Q: What does MACE-MPA-0 (machine-learned potential) give for Ni2Fe2Co2Pd (Cm) (R3m order with 0% unlike pairs)?
A: The volume is 12 Å3/atom.